Calculated properties

- amorphous ternary oxide containing gallium and zinc in a mole ratio of 1 to 2, Ga atom (bonded to 4 O; 2.67 Å from the defect) at interstitial H (charge -1; as H on metal; nearest metals Zn at 1.6 Å, Zn at 1.7 Å, Ga at 2.7 Å, Zn at 3.0 Å and Ga at 3.5 Å): r2SCAN (remark: not checked against measurements; a learned potential made the glass; usually not the lowest form at this charge; includes a lasting rearrangement of the glass; without the cell's charged background, about 0.2 eV higher per unit of positive charge; with the core hole its sign may differ) Ga 1s BE shift (initial state only) vs. mean Ga BE of the defect-free film 0.04 eV, initial-state Ga 1s core-level binding energy shift relative to the same atom in the defect-free structure -0.47 eV
- amorphous ternary oxide containing indium and gallium in a mole ratio of 3 to 1, Ga atom (bonded to 6 O; 3.88 Å from the defect) at an O vacancy holding two H (charge 0; as two H on metals; the missing O was bonded to 4 In; nearest metals In at 2.2 Å, In at 2.2 Å, In at 2.2 Å, In at 2.4 Å and In at 3.7 Å): r2SCAN (remark: not checked against measurements; a learned potential made the glass; with the core hole its sign may differ) Ga 1s BE shift (initial state only) vs. mean Ga BE of the defect-free film 0.28 eV, initial-state Ga 1s core-level binding energy shift relative to the same atom in the defect-free structure 0.01 eV
- amorphous phase of In-Ga-Zn-O with 1:1:2 cation stoichiometry, Ga atom (bonded to 4 O; 2.90 Å from the defect) at an O vacancy with one H 3.7 Å away (charge -1; as H on metal; the missing O was bonded to 2 Ga and 1 Zn; the metals nearest to the vacant site are Zn at 1.4 Å, In at 1.9 Å, Zn at 2.3 Å, Ga at 3.0 Å and Zn at 3.3 Å): r2SCAN (remark: not checked against measurements; a learned potential made the glass; metals trap two of the electrons, and in HSE06 such forms are almost never as stable as charge +1; without the cell's charged background, about 0.2 eV higher per unit of positive charge; with the core hole its sign may differ) Ga 1s BE shift (initial state only) vs. mean Ga BE of the defect-free film 0.16 eV, initial-state Ga 1s core-level binding energy shift relative to the same atom in the defect-free structure -0.04 eV
- amorphous ternary oxide containing gallium and zinc in a mole ratio of 1 to 1, Ga atom (bonded to 4 O; 3.38 Å from the defect) at an O vacancy (charge +2; the missing O was bonded to 1 Ga and 2 Zn; nearest metals Zn at 2.5 Å, Zn at 2.5 Å, Ga at 2.8 Å, Ga at 3.1 Å and Ga at 3.4 Å): r2SCAN (remark: not checked against measurements; a learned potential made the glass; includes a lasting rearrangement of the glass; without the cell's charged background, about 0.2 eV higher per unit of positive charge; with the core hole its sign may differ) Ga 1s BE shift (initial state only) vs. mean Ga BE of the defect-free film -0.09 eV, initial-state Ga 1s core-level binding energy shift relative to the same atom in the defect-free structure -0.12 eV
- amorphous ternary oxide containing indium and gallium in a mole ratio of 1 to 5, Ga atom (bonded to 5 O; to 4 O without the defect; 3.81 Å from the defect) at an O vacancy with one H 2.9 Å away (charge -1; as H on metal; the missing O was bonded to 4 Ga; the metals nearest to the vacant site are Ga at 1.4 Å, Ga at 1.5 Å, Ga at 2.4 Å, Ga at 3.5 Å and Ga at 3.8 Å): r2SCAN (remark: not checked against measurements; a learned potential made the glass; metals trap two of the electrons, and in HSE06 such forms are almost never as stable as charge +1; without the cell's charged background, about 0.2 eV higher per unit of positive charge; with the core hole its sign may differ) Ga 1s BE shift (initial state only) vs. mean Ga BE of the defect-free film -0.49 eV, initial-state Ga 1s core-level binding energy shift relative to the same atom in the defect-free structure -0.29 eV
- glassy Ga2O3, Ga atom (bonded to 5 O; 3.66 Å from the defect) at an O vacancy holding two H (charge 0; as two H on metals; the missing O was bonded to 3 Ga; nearest metals Ga at 1.9 Å, Ga at 2.2 Å, Ga at 2.6 Å, Ga at 2.7 Å and Ga at 2.9 Å): r2SCAN (remark: not checked against measurements; a learned potential made the glass; with the core hole its sign may differ) Ga 1s BE shift (initial state only) vs. mean Ga BE of the defect-free film 0.02 eV, initial-state Ga 1s core-level binding energy shift relative to the same atom in the defect-free structure -0.02 eV
- amorphous ternary oxide containing indium and gallium in a mole ratio of 1 to 2, Ga atom (bonded to 4 O; 3.61 Å from the defect) at interstitial H (charge -1; as H on metal; nearest metals Ga at 1.8 Å, In at 2.0 Å, In at 2.1 Å, Ga at 3.0 Å and Ga at 3.6 Å): r2SCAN (remark: not checked against measurements; a learned potential made the glass; usually not the lowest form at this charge; without the cell's charged background, about 0.2 eV higher per unit of positive charge; with the core hole its sign may differ) Ga 1s BE shift (initial state only) vs. mean Ga BE of the defect-free film -0.23 eV, initial-state Ga 1s core-level binding energy shift relative to the same atom in the defect-free structure -0.14 eV
- amorphous InGaZnO4 (cooled at 270 K/ps), Ga atom (bonded to 5 O; 3.99 Å from the defect) at an O vacancy with one H 2.1 Å away (charge -1; as H on metal; the missing O was bonded to 1 Ga and 3 Zn; the metals nearest to the vacant site are Ga at 1.7 Å, Zn at 1.8 Å, Zn at 2.0 Å, Zn at 2.6 Å and Zn at 2.7 Å): r2SCAN (remark: not checked against measurements; a learned potential made the glass; it may ionize in a larger cell; metals trap two of the electrons, and in HSE06 such forms are almost never as stable as charge +1; includes a lasting rearrangement of the glass; without the cell's charged background, about 0.2 eV higher per unit of positive charge; with the core hole its sign may differ) Ga 1s BE shift (initial state only) vs. mean Ga BE of the defect-free film -0.32 eV, initial-state Ga 1s core-level binding energy shift relative to the same atom in the defect-free structure 0.11 eV
- amorphous ternary oxide containing indium and gallium in a mole ratio of 1 to 1, Ga atom (bonded to 4 O; 3.45 Å from the defect) at an O vacancy holding one H (charge +1; as H on metal; the missing O was bonded to 2 In and 2 Ga; nearest metals Ga at 2.1 Å, In at 2.2 Å, Ga at 2.4 Å, In at 2.9 Å and In at 3.4 Å): r2SCAN (remark: not checked against measurements; a learned potential made the glass; the structure isn't a minimum in HSE06; without the cell's charged background, about 0.2 eV higher per unit of positive charge; with the core hole its sign may differ) Ga 1s BE shift (initial state only) vs. mean Ga BE of the defect-free film -0.16 eV, initial-state Ga 1s core-level binding energy shift relative to the same atom in the defect-free structure 0.15 eV
- amorphous phase of In-Ga-Zn-O with 1:4:1 cation stoichiometry, Ga atom (bonded to 4 O and 1 H; to 4 O without the defect; 1.68 Å from the defect) at an O vacancy holding one H (charge +1; as H on metal; the missing O was bonded to 2 Ga and 1 Zn; nearest metals Zn at 1.6 Å, Ga at 1.7 Å, Ga at 3.1 Å, Ga at 3.1 Å and Ga at 3.3 Å): r2SCAN (remark: not checked against measurements; a learned potential made the glass; without the cell's charged background, about 0.2 eV higher per unit of positive charge; with the core hole its sign may differ) Ga 1s BE shift (initial state only) vs. mean Ga BE of the defect-free film 0.39 eV, initial-state Ga 1s core-level binding energy shift relative to the same atom in the defect-free structure -0.02 eV
- amorphous ternary oxide containing gallium and zinc in a mole ratio of 5 to 1, Ga atom (bonded to 4 O; 3.56 Å from the defect) at interstitial H (charge +1; as a hydroxyl; nearest metals Ga at 2.4 Å, Ga at 2.4 Å, Ga at 2.6 Å, Zn at 2.7 Å and Zn at 3.1 Å): r2SCAN (remark: not checked against measurements; a learned potential made the glass; without the cell's charged background, about 0.2 eV higher per unit of positive charge; with the core hole its sign may differ) Ga 1s BE shift (initial state only) vs. mean Ga BE of the defect-free film 0.50 eV, initial-state Ga 1s core-level binding energy shift relative to the same atom in the defect-free structure -0.02 eV
- amorphous phase of In-Ga-Zn-O with 1:1:4 cation stoichiometry, Ga atom (bonded to 4 O; 2.74 Å from the defect) at an O vacancy with one H 3.4 Å away (charge -1; as H on metal; the missing O was bonded to 1 Ga and 2 Zn; the metals nearest to the vacant site are Zn at 1.6 Å, Zn at 1.7 Å, Zn at 2.1 Å, Zn at 2.2 Å and Zn at 3.3 Å): r2SCAN (remark: not checked against measurements; a learned potential made the glass; it may ionize in a larger cell; metals trap two of the electrons, and in HSE06 such forms are almost never as stable as charge +1; includes a lasting rearrangement of the glass; without the cell's charged background, about 0.2 eV higher per unit of positive charge; with the core hole its sign may differ) Ga 1s BE shift (initial state only) vs. mean Ga BE of the defect-free film -0.07 eV, initial-state Ga 1s core-level binding energy shift relative to the same atom in the defect-free structure -0.14 eV
- amorphous phase of In-Ga-Zn-O with 2:3:1 cation stoichiometry, Ga atom (bonded to 4 O; 2.62 Å from the defect) at interstitial H (charge -1; as H on metal; nearest metals In at 2.0 Å, In at 2.0 Å, Ga at 2.6 Å, Zn at 3.2 Å and In at 3.3 Å): r2SCAN (remark: not checked against measurements; a learned potential made the glass; usually not the lowest form at this charge; without the cell's charged background, about 0.2 eV higher per unit of positive charge; with the core hole its sign may differ) Ga 1s BE shift (initial state only) vs. mean Ga BE of the defect-free film -0.12 eV, initial-state Ga 1s core-level binding energy shift relative to the same atom in the defect-free structure 0.01 eV
- amorphous In-Ga-Zn oxide (In:Ga:Zn = 10:1:1), Ga atom (bonded to 4 O; 3.60 Å from the defect) at interstitial H (charge -1; as H on metal; nearest metals In at 1.9 Å, In at 2.0 Å, Zn at 2.5 Å, In at 3.0 Å and In at 3.6 Å): r2SCAN (remark: not checked against measurements; a learned potential made the glass; usually not the lowest form at this charge; without the cell's charged background, about 0.2 eV higher per unit of positive charge; with the core hole its sign may differ) Ga 1s BE shift (initial state only) vs. mean Ga BE of the defect-free film -0.19 eV, initial-state Ga 1s core-level binding energy shift relative to the same atom in the defect-free structure -0.20 eV
- amorphous phase of In-Ga-Zn-O with 1:3:2 cation stoichiometry, Ga atom (neighbours O at 1.81, 1.85, 1.87 and 1.88 Å; nearest metal Ga at 2.79 Å; 3.96 Å from the defect) at an O vacancy (charge +2; the missing O was bonded to 1 In and 2 Ga; nearest metals In at 2.2 Å, Ga at 2.4 Å, Ga at 2.8 Å, Ga at 2.9 Å and Zn at 3.0 Å): r2SCAN (remark: not checked against measurements; a learned potential made the glass; without the cell's charged background, about 0.2 eV higher per unit of positive charge; with the core hole its sign may differ) Ga 1s BE shift (initial state only) vs. mean Ga BE of the defect-free film 0.74 eV, initial-state Ga 1s core-level binding energy shift relative to the same atom in the defect-free structure 0.87 eV
- amorphous ternary oxide containing indium and gallium in a mole ratio of 2 to 1, Ga atom (bonded to 5 O; 2.93 Å from the defect) at interstitial H (charge -1; as H on metal; nearest metals In at 1.8 Å, Ga at 2.5 Å, Ga at 2.8 Å, Ga at 2.9 Å and Ga at 3.0 Å): r2SCAN (remark: not checked against measurements; a learned potential made the glass; usually not the lowest form at this charge; includes a lasting rearrangement of the glass; without the cell's charged background, about 0.2 eV higher per unit of positive charge; with the core hole its sign may differ) Ga 1s BE shift (initial state only) vs. mean Ga BE of the defect-free film 0.27 eV, initial-state Ga 1s core-level binding energy shift relative to the same atom in the defect-free structure 0.19 eV
- amorphous ternary oxide containing gallium and zinc in a mole ratio of 2 to 1, Ga atom (bonded to 4 O; 3.51 Å from the defect) at an O vacancy with one H 2.8 Å away (charge -1; as H on metal; the missing O was bonded to 2 Ga and 1 Zn; the metals nearest to the vacant site are Ga at 1.5 Å, Ga at 1.5 Å, Zn at 2.6 Å, Ga at 3.5 Å and Zn at 3.5 Å): r2SCAN (remark: not checked against measurements; a learned potential made the glass; metals trap two of the electrons; without the cell's charged background, about 0.2 eV higher per unit of positive charge; with the core hole its sign may differ) Ga 1s BE shift (initial state only) vs. mean Ga BE of the defect-free film 0.38 eV, initial-state Ga 1s core-level binding energy shift relative to the same atom in the defect-free structure 0.01 eV
- amorphous phase of In-Ga-Zn-O with 1:2:1 cation stoichiometry, Ga atom (bonded to 4 O; 2.54 Å from the defect) at an O vacancy (charge +2; the missing O was bonded to 1 In, 1 Ga and 2 Zn; nearest metals Ga at 2.5 Å, In at 2.6 Å, Zn at 2.6 Å, Zn at 3.4 Å and Ga at 3.5 Å): r2SCAN (remark: not checked against measurements; a learned potential made the glass; without the cell's charged background, about 0.2 eV higher per unit of positive charge; with the core hole its sign may differ) Ga 1s BE shift (initial state only) vs. mean Ga BE of the defect-free film 0.57 eV, initial-state Ga 1s core-level binding energy shift relative to the same atom in the defect-free structure 0.66 eV
- amorphous ternary oxide containing gallium and zinc in a mole ratio of 1 to 5, Ga atom (bonded to 4 O; 3.76 Å from the defect) at interstitial H (charge +1; as a hydroxyl; nearest metals Zn at 2.3 Å, Zn at 2.4 Å, Zn at 2.4 Å, Ga at 2.6 Å and Zn at 3.1 Å): r2SCAN (remark: not checked against measurements; a learned potential made the glass; includes a lasting rearrangement of the glass; without the cell's charged background, about 0.2 eV higher per unit of positive charge; with the core hole its sign may differ) Ga 1s BE shift (initial state only) vs. mean Ga BE of the defect-free film -0.09 eV, initial-state Ga 1s core-level binding energy shift relative to the same atom in the defect-free structure 0.08 eV